First-principles data

HgZn4S2Te3 [Cm], neutral S vacancy (next to 4 Zn), 30-atom cell, from the pure elements by PBEsol -> ΔEf 3.38 eV
Bi1 Sc2 Te1 [No. 160], neutral Te vacancy, relative to the pure elements, supercell of 28 atoms by PBEsol -> ΔEf 3.85 eV